Simulation summary

compound	symmetry	method	result
RhAgIn<sub>2</sub>	P4/mmm, #123	r²SCAN	wavelength (dip in reflectance) 410 nm; reflectance (dip in reflectance) 42 %
K2PuBr2Cl4	C2/m	r²SCAN+rVV10	electron mass (along a) 12 m_e; electron mass (along b) 33 m_e
ScZrTe4	P2/m	r²SCAN+rVV10	mean Bader basin volume (Sc) 11.5 Å³; mean Bader basin volume (Zr) 15.0 Å³; mean Bader basin volume (Te) 39.2 Å³
Sr<sub>3</sub>Au<sub>2</sub>Zn<sub>3</sub>	Cmcm, #63	r²SCAN	unscreened plasma energy of free electrons 3.19 eV; least unscreened plasma energy over polarisations 2.22 eV; lowest plasmon 8.91 eV; plasmonic quality −ε1/ε2 at 633 nm 1.2; sunlight absorbed by an opaque piece 30 %; daylight through a 10 nm film 45 %
K<sub>3</sub>Sc<sub>3</sub>PaS<sub>8</sub>	R-3m, #166	r²SCAN+rVV10	other spins edge below the valence band top 2.15 eV; other spins edge above the conduction band bottom 0.08 eV
C<sub>30</sub>H<sub>16</sub>N<sub>4</sub>	P-1, #2	r²SCAN+rVV10	hole mass (at 11° from the normal to the ac plane) 1.7 m_e; hole mass (at 10° from c) 4.3 m_e
K<sub>2</sub>PuCl<sub>4</sub>F<sub>2</sub>	C2/m, #12	HSE	computed least direct gap 3.00 eV
Rb2U2ZrS6	C2/m	r²SCAN+rVV10	spin polarisation of current 100 %